Calculated properties

Calculations on tetragonal Zn$_{3}$Bi (space group I4/mmm, #139) (on the lattice of Zn3Sn) with r²SCAN yield a mean nearest-neighbour distance of 2.918 Å and an average of the 12 shortest interatomic distances from the Bi site of 2.923 Å.

With GGA-PBE, we obtain for rhombohedral Al$_{2}$O$_{3}$ (alumina) (space group R3m, #160) (-3% biaxial strain in the (0001) plane, other dimensions held) a mean nearest-neighbour distance of 1.847 Å, a min. O–1NN distance of 1.703 Å and a longest O bond length in the first coordination shell of 1.979 Å.

With GGA-PBE, we obtain for orthorhombic WVB$_{2}$ (space group Pmm2, #25) (on the lattice of WVC2) a mean nearest-neighbour distance of 2.136 Å and an average of the 6 shortest interatomic distances from the B site of 2.169 Å.

Calculations on cubic HfN (hafnium nitride) (space group Fm$\bar{3}$m, #225) (on the lattice of TiN) with LDA yield a mean nearest-neighbour distance of 2.088 Å and an average of the 6 shortest interatomic distances from the Hf site of 2.088 Å.